Simulation summary

At the PBEsol level, BaZnCO3F2 in No. 176 (-1.5% (10-10) biaxial strain) shows a mean electron mass of 0.54 electron masses.

According to MACE-MPA-0 (machine-learned potential), HfSnGe2O8 in No. 119 has an elastic constant C44 of 66.94 GPa, a Poisson's ratio (Hill average) of 0.327, a longitudinal speed of sound in a polycrystal of 6.609 km/s, a transverse speed of sound in a polycrystal of 3.349 km/s and an elastic Debye temperature of 490.0 K.

According to PBE+D3(BJ), hafnium ditelluride in No. 164 has a volume of 29 Å³ per atom.

At the r2SCAN level, WV3SeTe7 in No. 6 (-1% (001) biaxial strain) shows a density of states within about 0.4 eV of the Fermi level of 0.608 states/eV per atom.

According to Stillinger-Weber (force field), ordered HgS0.875Se0.125 in No. 156 has a volume of 25 Å³ per atom.

According to LDA, K4AgAlSn2 in No. 12 (remark: doubtful: the gap is so narrow that the bands may be inverted) has a mean electron mass of 0.29 electron masses.

At the PBE level, Fe5Cu3 in No. 139 shows a volume of 12 Å³ per atom.

At the PBEsol level, hafnium silicate in No. 3 shows a shortest distance from O to its first shell of neighbours of 1.617 Å and a longest distance from O to its first shell of neighbours of 1.929 Å.